crystal, symmetry, theory, result
LaCoF7, P2_1/c, DFT-HSE06, theoretical lowest direct bandgap 3.73 eV
LiSrPuBr6, P-31c, r2SCAN+U, theoretical lowest direct bandgap 2.01 eV; theoretical Eg^SOC 1.86 eV